Compound	Symmetry	Theory	Result
V2W5	C2/m	r2SCAN	46 component of the elastic stiffness tensor in Voigt notation -0.8 GPa
ScCoPdIn	F-43m	r2SCAN	11 component of the elastic stiffness tensor in Voigt notation 174 GPa; 12 component of the elastic stiffness tensor in Voigt notation 95.8 GPa; 44 component of the elastic stiffness tensor in Voigt notation 82.4 GPa